First-principles data

formula & space group & method & result \\
\hline
CaGdCuTe$_{3}$ & #63 & r²SCAN+rVV10 & conduction-band effective mass 0.60 mₑ \\
Sr2SnS4 & Pnma & r²SCAN+rVV10 shifted to the HSE06 gap & index of refraction along a at a wavelength of 589 nm 2.12; refractive index along the b axis at 589 nm 2.12; refractive index n$_{c}$ at 589 nm 2.19 \\
MnAlGe & #38 & DFT (r2SCAN) & heat of formation -0.1 eV per atom \\
MgGa$_{2}$As$_{2}$ & #166 & DFT (r2SCAN) & shear modulus 39.0 GPa; elastic modulus 97.6 GPa; Poisson ratio 0.25; ρ 4.91 g cm⁻³; incompressibility K 65.8 GPa; elastic anisotropy (universal index) 0.25 \\
monoclinic sodium thallium uranium chloride NaTl2UCl6 & C2/m, #12 & r²SCAN+U & hull distance 38 meV/atom; ρ 4.77 g cm⁻³ \\
Cu2HgI3Br & Cm & r²SCAN+rVV10 & mean atomic volume 31 Å3/atom \\
BaEuVO$_{4}$ & #5 & hybrid DFT (HSE06) & calculated electronic band gap 0.0 eV \\
wurtz-stannite Li$_{2}$CdSnS$_{4}$ & - & DFT (r2SCAN) & band-gap shift per unit pressure 54.1 meV/GPa; calculated band gap volume deformation potential -2.11 eV; calculated dE_g^dir/d ln V -2.11 eV; incompressibility K 39.1 GPa \\